Computed values

Formula, Symmetry, Theory, Result
As4F13Rb, "I-4, #82", DFT (r2SCAN), electron density of states mass 4.7 m_e; effective density of conduction states at 300 K 2.5e+20 per cm³; distance to the next conduction band 0.34 eV; hole mass 9.7 m_e; hole density of states mass 9.4 m_e; effective density of valence states at 300 K 7.3e+20 per cm³
Al5HfZn2, "C2/m, #12", DFT (r2SCAN), unscreened plasma energy of free electrons 5.02 eV; least unscreened plasma energy over polarisations 4.65 eV; lowest plasmon 15.83 eV; plasmonic quality −ε1/ε2 at 633 nm 0.05; sunlight absorbed by an opaque piece 34 %; daylight through a 10 nm film 11 %